Computed values

Task: estimate the HSE result for Sn3C3Si2 (P3m1).
Answer: wavenumber of the lowest-lying optical phonon at the Brillouin zone centre (negative if imaginary) 53.42 cm-1

Task: estimate the rVV10 result for ordered Ti0.5Hf0.5S0.5Se1.5 (P3m1) (P = 1 GPa).
Answer: wavenumber of the lowest-lying optical phonon at the Brillouin zone centre (negative if imaginary) 29.00 cm-1

Task: estimate the r²SCAN result for InGa6As5Sb2 (Imm2).
Answer: wavenumber of the lowest-lying optical phonon at the Brillouin zone centre (negative if imaginary) 34.97 cm-1

Q: What does PET-OMat-S (machine-learned potential) give for MgScInZn (Pmmm)?
A: The wavenumber of the lowest-lying optical phonon at the Brillouin zone centre (negative if imaginary) is 85.53 cm-1.

Q: What does EAM (force field) give for Ti2TaMo3 (P3m1)?
A: The wavenumber of the lowest-lying optical phonon at the Brillouin zone centre (negative if imaginary) is 121.2 cm-1.

Q: What does r²SCAN give for Ag2ZnSiS4 (Pc) (uniaxially strained by -1% along [001])?
A: The wavenumber of the lowest-lying optical phonon at the Brillouin zone centre (negative if imaginary) is 34.28 cm-1.

Task: estimate the rVV10 result for ordered In0.5Ga0.5Te (R3m).
Answer: wavenumber of the lowest-lying optical phonon at the Brillouin zone centre (negative if imaginary) 18.22 cm-1

Q: What does PBEsol+D3 give for BSi2P (I-42d) (P = 8 GPa)?
A: The wavenumber of the lowest-lying optical phonon at the Brillouin zone centre (negative if imaginary) is 180.7 cm-1.

Q: What does GGA-PBEsol give for Cs2ZnO2 (Ibam)?
A: The wavenumber of the lowest-lying optical phonon at the Brillouin zone centre (negative if imaginary) is 32.03 cm-1, the direction-averaged optical dielectric constant is 3.935 and the n∞ (orientational average) is 1.984.

Task: estimate the HSE result for CoInSi (P2_1/m) ((010) biaxial strain, ε = +2%).
Answer: wavenumber of the lowest-lying optical phonon at the Brillouin zone centre (negative if imaginary) 105.7 cm-1

Q: What does r²SCAN give for BaSrNCl (R3m)?
A: The wavenumber of the lowest-lying optical phonon at the Brillouin zone centre (negative if imaginary) is 80.37 cm-1, the directionally averaged lattice thermal conductivity κL at 300 K is 2.326 W m-1 K-1, the lattice thermal conductivity κ⊥ (normal to c) at 300 K is 2.811 W m-1 K-1, the κL,c(300 K) is 1.356 W m-1 K-1 and the lattice thermal conductivity (κxx + κyy + κzz)/3 at 300 K with one isotope per element is 2.339 W m-1 K-1.

Task: estimate the MACE-MPA-0 (machine-learned potential) result for FeNi5 (P4/mmm).
Answer: wavenumber of the lowest-lying optical phonon at the Brillouin zone centre (negative if imaginary) 108.2 cm-1